{"compound": "clean (111) surface of copper in comparison with amorphous SiO₂ bearing 4.1 OH per square nanometer", "system": "initial uptake of (cyclopentadienyl)tris(dimethylamido)hafnium after the inhibitor butanethiol (100 Pa; a full layer wherever it stays), at 10 Pa precursor", "method": "transition-state theory on optB88-vdW//r2SCAN+rVV10 (no better than guessing on published processes)", "remark": "r2SCAN+rVV10 missed its lab check on sticking probabilities; first steps on ideal surfaces, not a film's selectivity; one patch of a glass that a learned potential made; the slab has a lower form; this approach missed its lab check on selectivity; uptake on Cu(111) is rough", "log10 of the uptake rate on Cu(111) over that on SiO2 (150 °C)": -30.5, "log10 of the uptake rate on Cu(111) over that on SiO2 (250 °C)": -26.5}